First-principles data

r2SCAN+rVV10 predicts that the band of the Si-O stretch of OH bonded to Hf and Si (one mode per cell) at the reacting site after the step O-H* + HfCl4 → O-HfCl3* + HCl on Si(100)-(2×1), with one OH and one H on each dimer, and every OH on the same side of the row (1.2 nm² cell) (remark: the product may have lower forms) has a harmonic vibrational frequency of 721 cm⁻¹ and a harmonic frequency with H replaced by D of 709 cm⁻¹.

DFT (PBEsol) predicts that the band of the bend of OH bonded to Si (mixed with the Si-O stretch of OH bonded to Si; one mode per cell) at the reacting site before the step O-H* + HfCl4 → O-HfCl3* + HCl on dried amorphous SiO2 with strained, exposed Si sites and 1.4 free OH/nm² (1.5 nm² surface cell) (remark: such values missed their lab check in r2SCAN+rVV10; one small patch, and a learned potential made the glass) has a harmonic vibrational frequency of 832 cm⁻¹.